First-principles data

Crystal & Symmetry & Case & Theory & Remark & Result \\
\hline
unimolecular decomposition of IrI4(g) to IrI3(g) and I(g) & - & - & r²SCAN-D4//ωB97X-D3(BJ) & not checked against measurements; a ground state's spin is unsure & D_0 2.20 eV \\
Ru(C$_{2}$H$_{4}$NO$_{2}$)$_{2}$(H$_{2}$O)$_{2}$⁺ (aq) & - & octahedral, doublet, ligand bound by 2 amine N and 2 carboxyl O; ligand, in any protonation state: glycinate & ωB97M-V/SMD//B3LYP-D4 with no outer waters & - & HOMO energy -9.604 eV; LUMO level (possibly a diffuse orbital) -0.905 eV; continuum solvation energy -483.5 kJ/mol; dipole moment about the center of mass 24.28 D \\
FeSi-type RuSi & P213 & Sn on Si's site & DD-RSH-CAM & a charge may not be stable; a further charge may be stable; this method missed its lab check & lower end of the stable charge-state range -1 e \\
gaseous MoCl4(OEt)⁻ & - & triplet, anion of: tetrachloro(ethoxo)molybdenum & ωB97X-D3(BJ) & - & zero-point energy correction 2.070 eV \\
diamond cubic silicon & Fd$\bar{3}$m, no. 227 & vanadium interstitial defect, charge 0, spin 5/2, about Td symmetry, nucleus: Si with 4 Si at 2.36 Å, 6.09 Å from the atom with the most spin, mean of 24 alike & HSE06 & the ground state is unsure & Voronoi spin population of the atom 0.008 electrons; local s-channel spin population (PAW-sphere projection) 0.001 electrons; p contribution to the site's PAW-sphere spin magnetisation 0.002 electrons \\
gas-phase DEA channel Co(CO)$_{2}$(NO) + e⁻ → Co(CO)$_{2}$⁻ + NO & - & - & PBE0-D3(BJ)//ωB97X-D3(BJ) & not checked against measurements; a ground state's spin is unsure & thermochemical threshold E$_{th}$(0 K) 0.92 eV \\
SiH$_{2}$Br_ads → SiH$_{2}$_ads + Br_ads on silicon-terminated NbSi$_{2}$(10$\bar{1}$2) & - & - & optB88-vdW//rev-vdW-DF2 & the same calculation in rev-vdW-DF2 missed its lab check; no saddle, as the path falls straight to the products & energy barrier of the proposed pathway from the adsorbed reactant 0.10 eV \\
non-crystalline SiO$_{2}$ with 4.1 surface OH groups per square nanometer & - & reaction O-H* + Mo(C6H6)2 → O-Mo(C6H6)(C6H6·H)* at a full inhibitor layer of acetic acid (bound by AcOH + OH* → C2H3O2* + H2O; 3.4 per nm²), simulation cell cross-section 1.45 nm² & optB88-vdW//r²SCAN+rVV10 & not checked against measurements; a structure isn't fully relaxed; one patch of a glass that a learned potential made; the slab has a lower form & saddle-point energy relative to the isolated reactants 1.65 eV; TS energy on the inhibited surface relative to that on the uninhibited surface, each at its best site 2.07 eV; reaction energy to the adsorbed products, relative to the separated reactants 0.89 eV \\